Crystal & Space group & System & Method & Remark & Result & measured \\
\hline
manganese aluminum (MnAl) & Pm-3m, cubic & - & HISS & - & density of states within about 0.2 eV of the Fermi level 0.264 states/eV per atom; spin polarisation near the Fermi level -54.80 %; largest spin moment on one atom 4.056 μB & MnAl (τ, P4/mmm): ordered moment = 1.94 μB (for Mn) \\
rutile chromium dioxide & P4$_2$/mnm, tetragonal & - & r²SCAN+SOC & not the ground state & density of states within about 0.2 eV of the Fermi level 0.364 states/eV per atom; largest spin moment on one atom 2.068 μB; largest orbital moment on one atom, in size 0.029 μB & - \\
MgNiSb & F-43m, cubic & on the lattice of InNiSb & DFT (LDA) & - & density of states within about 0.2 eV of the Fermi level 0.512 states/eV per atom; mean Fermi velocity 6.466 10⁵ m/s; largest spin moment on one atom 0.000 μB & - \\
molybdenum mononitride (MoN) & P6$_3$/mmc, hexagonal & - & BEEF-vdW & - & density of states within about 0.2 eV of the Fermi level 0.400 states/eV per atom & - \\